Simulation summary

compound  space group  case  theory  remark  result
Sn5Ba  P6/mmm  -  r2SCAN  -  electronic DOS in a window of about ±0.4 eV centered on the Fermi energy 0.461 states/eV per atom
ordered PtS0.5Se1.5  Pm  In_Pt center (next to 2 S and 4 Se), with 12.5% indium  PBE+D3(BJ)  -  electronic DOS in a window of about ±0.4 eV centered on the Fermi energy 0.236 states/eV per atom
Al3Ru2  I4/mmm  Ga_Al center (next to 9 Al and 5 Ru), 1-in-27 replacement  r2SCAN+D3(BJ)  -  electronic DOS in a window of about ±0.4 eV centered on the Fermi energy 0.279 states/eV per atom
Ru2CoNiSi8  C2/m  -  PBEsol  -  electronic DOS in a window of about ±0.4 eV centered on the Fermi energy 0.222 states/eV per atom
BiY3Se4  Pm-3m  -  PBEsol  -  electronic DOS in a window of about ±0.4 eV centered on the Fermi energy 0.507 states/eV per atom
WZrS3Se  P3m1  S_Se[0] center, calculated in a cell of 24 atoms  TPSS  -  electronic DOS in a window of about ±0.4 eV centered on the Fermi energy 0.196 states/eV per atom
NbSnS3Se  Cm  -  optB88-vdW  -  electronic DOS in a window of about ±0.4 eV centered on the Fermi energy 0.271 states/eV per atom
Al3NiCoIr  P4mm  -  PBEsol  -  electronic DOS in a window of about ±0.4 eV centered on the Fermi energy 0.397 states/eV per atom; spin polarization around the Fermi energy 9.41 %; Hill shear modulus 102.6 GPa; isotropic Young's modulus in the Voigt–Reuss–Hill (VRH) scheme 263.0 GPa; C11 306.4 GPa; C12 139.9 GPa
Y2Tl5In  I4/mmm  neutral In vacancy, 32-atom cell  LDA  -  electronic DOS in a window of about ±0.4 eV centered on the Fermi energy 0.544 states/eV per atom
CoMnB4  Pmm2  Ru_Co center, 1-in-4 replacement  PBEsol  -  electronic DOS in a window of about ±0.4 eV centered on the Fermi energy 0.304 states/eV per atom
ordered InP0.5Sb0.5  R3m  Se_Sb center, 1-in-7 replacement  PBEsol  doubtful  electronic DOS in a window of about ±0.4 eV centered on the Fermi energy 0.120 states/eV per atom
HfTaSi  Pnma  neutral Ta-on-Hf antisite, 24-atom cell  SCAN  -  electronic DOS in a window of about ±0.4 eV centered on the Fermi energy 0.419 states/eV per atom
Rb  P1  -  r2SCAN  -  electronic DOS in a window of about ±0.4 eV centered on the Fermi energy 0.845 states/eV per atom
ordered Sn0.5Ge0.25Si0.25  P3m1  Va_Sn[0] center (next to 1 Ge and 3 Sn), calculated in a cell of 32 atoms  rev-vdW-DF2  -  electronic DOS in a window of about ±0.4 eV centered on the Fermi energy 0.286 states/eV per atom
PbTa3  Pm-3n  Hf_Ta center, 1-in-24 replacement  PBEsol  doubtful  electronic DOS in a window of about ±0.4 eV centered on the Fermi energy 0.918 states/eV per atom
ZrAs  Fm-3m  neutral As vacancy, 32-atom cell  PBE  -  electronic DOS in a window of about ±0.4 eV centered on the Fermi energy 0.544 states/eV per atom
LaOs4As12  Im-3  Ge substituting for As, 1 in 24  PBE  -  electronic DOS in a window of about ±0.4 eV centered on the Fermi energy 0.389 states/eV per atom
Nb2Ta2HfC5  Imm2  -  LDA (VWN)  -  electronic DOS in a window of about ±0.4 eV centered on the Fermi energy 0.316 states/eV per atom
Mo3Ta2ZrC6  P2/m  -  rSCAN  -  electronic DOS in a window of about ±0.4 eV centered on the Fermi energy 0.395 states/eV per atom
9R Li  R-3m  Cd_Li center (site 2 of 2), 1-in-48 replacement  vdW-DF-cx  -  electronic DOS in a window of about ±0.4 eV centered on the Fermi energy 0.434 states/eV per atom
ordered Hf0.25Ti0.75Si  Pmmm  -  PBE  -  electronic DOS in a window of about ±0.4 eV centered on the Fermi energy 0.590 states/eV per atom
L21 AlRu2Nb  -  -  r2SCAN+rVV10  -  electronic DOS in a window of about ±0.4 eV centered on the Fermi energy 0.067 states/eV per atom
Sr3ZrTiRuO9  P3m1  La substituting for Sr (site 2 of 3), 16.7% La  r2SCAN  -  electronic DOS in a window of about ±0.4 eV centered on the Fermi energy 0.180 states/eV per atom; spin polarization around the Fermi energy -98.11 %; total spin magnetic moment of the cell 3 μ_B; max. atomic spin moment m_s 0.900 μ_B
Ag3AsO4  P-43n  -  PBEsol  doubtful  electronic DOS in a window of about ±0.4 eV centered on the Fermi energy 0.096 states/eV per atom
PtTiSe2Te2  P3m1  -  SCAN  -  electronic DOS in a window of about ±0.4 eV centered on the Fermi energy 0.348 states/eV per atom
VTiI6  P-31m  Va_I[0] center, calculated in a cell of 24 atoms  PBE+D3(BJ)  -  electronic DOS in a window of about ±0.4 eV centered on the Fermi energy 0.701 states/eV per atom; spin polarization around the Fermi energy 49.27 %; total spin magnetic moment of the cell 7.998 μ_B; max. atomic spin moment m_s 2.315 μ_B
Hf3Si3P8  Imm2  -  r2SCAN  -  electronic DOS in a window of about ±0.4 eV centered on the Fermi energy 0.265 states/eV per atom
ordered In0.5Ga0.5As0.5Sb0.5  P3m1  Sn_Sb center, 25% Sn-doped, at a (0001) biaxial strain of +0.5% (ordered structure's axes)  r2SCAN  -  electronic DOS in a window of about ±0.4 eV centered on the Fermi energy 0.168 states/eV per atom
In2Au4Rb  I4/mcm  Sr_Rb center, 1-in-4 replacement  r2SCAN  -  electronic DOS in a window of about ±0.4 eV centered on the Fermi energy 0.331 states/eV per atom
NiRuTi2Si2  R-3m  -  LDA  -  electronic DOS in a window of about ±0.4 eV centered on the Fermi energy 0.610 states/eV per atom
Nb2CN  P3m1  -  r2SCAN+rVV10  -  electronic DOS in a window of about ±0.4 eV centered on the Fermi energy 0.587 states/eV per atom
alpha′-InAg3  Pm-3m  Va_In[0] center, calculated in a cell of 32 atoms  PBEsol  doubtful  electronic DOS in a window of about ±0.4 eV centered on the Fermi energy 0.287 states/eV per atom